{"formula": "polar o-HfO2 co-doped with cation-site Gd (6.25%) and anion-site F (3.12%)", "case": "stress-free, one quasi-random Hf30Gd2O62F2 cell, uniform polarization reversal with the polar and spacer layers swapping roles", "xc": "DFT (PBEsol)", "remark": "not checked against measurements", "relative energy of the reversed state (initial state = 0, dopants not redistributed) [meV per formula unit]": 31.3, "Ps along c (ΔP/2) [μC/cm²]": 50.7}
{"formula": "Lu-substituted polar orthorhombic Hf0.5Zr0.5O2 with Lu on 6.25% of cation sites and 1.56% of the O sites vacant to compensate it", "case": "(001) film at +2% biaxial strain, one quasi-random Hf15Zr15Lu2O63 cell, uniform polarization reversal through the tetragonal structure", "xc": "DFT-LDA", "remark": "not checked against measurements; the tetragonal structure is no minimum here, so the path may pass by others", "relative energy of the reversed state (initial state = 0, dopants not redistributed) [meV per formula unit]": 8.9, "Ps along c (ΔP/2) [μC/cm²]": 46.7}
{"formula": "Er-substituted polar orthorhombic HfO2 with Er on 6.25% of cation sites and 1.56% of the O sites vacant to compensate it", "case": "(111) film at +2% biaxial strain, one quasi-random Hf30Er2O63 cell, uniform polarization reversal with the polar and spacer layers swapping roles", "xc": "DFT (PBEsol)", "remark": "not checked against measurements", "relative energy of the reversed state (initial state = 0, dopants not redistributed) [meV per formula unit]": 8.4, "Ps along c (ΔP/2) [μC/cm²]": 43.4}
{"formula": "anion-doped polar o-HfO2 with 3.12% of the anion sites occupied by N and 1.56% of the O sites vacant as charge compensation", "case": "(111) film at 0% biaxial strain, Hf32O61N2 cell, uniform polarization reversal with the polar and spacer layers swapping roles", "xc": "r2SCAN meta-GGA", "remark": "not checked against measurements", "relative energy of the reversed state (initial state = 0, dopants not redistributed) [meV per formula unit]": 32.1, "Ps along c (ΔP/2) [μC/cm²]": 49.8}